First-principles data

formula, theory, remark, highest occupied eigenvalue relative to the bulk VBM [eV], lowest unoccupied level relative to the bulk conduction band minimum [eV]
Σ11 (995)/(-3 -3 13)[1-10] asymmetric tilt grain boundary in diamond-cubic Si, DFT (PBEsol), "from thin grains and few k-points, so it can be tenths of an eV off", -0.06, 0.06